Computed values

Within PET-OMat-S (machine-learned potential), tetragonal V-Cr compound V₅Cr₃ (space group P4/mmm) (remark: without LO-TO splitting) is found to have a highest Γ-point phonon frequency of 307 1/cm.